First-principles data

Task: estimate the r2SCAN+D3(BJ) result for Rh_Pt in trigonal TiPtSe2Te2 (#164) (1 of 4 replaced).
Answer: substitutional energy -0.13 eV

Q: What does r²SCAN give for Hg_In in a sheet of ordered In0.5Ga0.5Se (1 of 8 replaced)?
A: The substitutional energy is 1.47 eV.

Task: estimate the GGA-PBE result for Bi_Ge in orthorhombic ordered Ge0.5Si0.5O2 (#18) (1 of 4 replaced).
Answer: substitutional energy 4.54 eV

Q: What does r²SCAN give for Sn_Si (8-fold site) in orthorhombic cesium europium silicide CsEuSi4 (#47) (1 of 16 replaced) (remark: doubtful: it includes the strain energy of another functional's geometry)?
A: The substitutional energy is -0.23 eV.

Task: estimate the GGA-PBEsol result for Pb_Al in rhombohedral lanthanum yttrium aluminum oxide LaYAl2O6 (#155) (1 of 8 replaced).
Answer: substitutional energy 8.87 eV

Task: estimate the PBE+D3(BJ) result for N_O (4-fold site) in monoclinic indium copper oxide InCu7O4 (#12) (1 of 12 replaced) (remark: doubtful: it includes the strain energy of another functional's geometry).
Answer: substitutional energy 2.06 eV

Task: estimate the PET-OMat-S (machine-learned potential) result for Bi_Te in a sheet of Sc2Se2Te (1 of 7 replaced).
Answer: substitutional energy 1.81 eV

Task: estimate the optB88-vdW result for Bi_Te (site 1 of 4) in trigonal WMo3Se4Te4 (#156) (1 of 16 replaced) (remark: doubtful: it includes the strain energy of another functional's geometry).
Answer: substitutional energy 1.33 eV

Q: What does DFT-LDA give for As_Te (next to 3 Ti) in hexagonal titanium molybdenum telluride TiMoTe4 (#187) (1 of 16 replaced) (remark: doubtful: it includes the strain energy of another functional's geometry)?
A: The substitutional energy is 0.88 eV.

Q: What does GGA-PBE give for Mg_Ga in monoclinic In2GaSb2As (#8) (1 of 6 replaced)?
A: The substitutional energy is 0.17 eV.

Q: What does DFT-LDA give for C substituting for Ge (site 4 of 4) in GeSi2 (Cm) (1 in 12) (remark: doubtful: it includes the strain energy of another functional's geometry)?
A: The substitutional energy is 1.38 eV.

Task: estimate the SevenNet-0 (machine-learned potential) result for S_As in rhombohedral GaAlNAs (#160) (1 of 7 replaced).
Answer: substitutional energy -1.41 eV

Task: estimate the SevenNet-0 (machine-learned potential) result for Li_Pd in monoclinic silver palladium oxide Ag2PdO2 (#12) (1 of 7 replaced).
Answer: substitutional energy -2.08 eV

Task: estimate the GGA-PBEsol result for As_Sb in zinc blende InSb (#216) (1 of 16 replaced).
Answer: substitutional energy -0.14 eV

Task: estimate the PBE+rVV10L result for P substituting for Te (site 1 of 2) in Cu2CdGeTe4 (C2) (under +0.75% of biaxial strain in the (110) plane, 1 in 20) (remark: doubtful: it includes the strain energy of another functional's geometry).
Answer: substitutional energy 0.66 eV

Task: estimate the DFT-LDA result for Bi_Nb in orthorhombic zirconium tantalum niobium nitride Zr2TaNbN4 (#25) (1 of 4 replaced) (remark: doubtful: it includes the strain energy of another functional's geometry).
Answer: substitutional energy 6.89 eV

Task: estimate the PET-OMat-S (machine-learned potential) result for Ga substituting for Ti in rutile TiO2 (P42/mnm) (1 in 8).
Answer: substitutional energy 5.44 eV

Q: What does GGA-PBE give for N_Si (next to 3 Ge and 1 Si) in cubic ordered Si0.625Ge0.375 (#215) (1 of 20 replaced) (remark: doubtful)?
A: The substitutional energy is 1.80 eV.

Task: estimate the GGA-PBE result for Pb_Ti in hexagonal titanium sulfide TiS (#187) (1 of 18 replaced).
Answer: substitutional energy 5.28 eV

Task: estimate the RPBE result for N_O in cubic WO3 (1 of 24 replaced) (remark: doubtful: it includes the strain energy of another functional's geometry).
Answer: substitutional energy 4.61 eV

Q: What does r²SCAN give for Cd_In in trigonal ordered In0.5Ga0.5Sb (#156) (1 of 9 replaced)?
A: The substitutional energy is 0.55 eV.

Q: What does DFT-LDA give for Se_S (next to 2 Zr) in orthorhombic calcium zirconium sulfide CaZrS3 (#62) (1 of 24 replaced) (remark: doubtful: it includes the strain energy of another functional's geometry)?
A: The substitutional energy is 0.68 eV.

Task: estimate the MACE-MPA-0 (machine-learned potential) result for Al_Sn in monoclinic HfSn2SiO8 (#12) (1 of 6 replaced).
Answer: substitutional energy -2.55 eV

Task: estimate the r²SCAN result for Te_Se (next to 3 Sn) in orthorhombic ordered Sn0.5Ge0.5Se (#31) (1 of 16 replaced) (remark: doubtful: it includes the strain energy of another functional's geometry).
Answer: substitutional energy 0.58 eV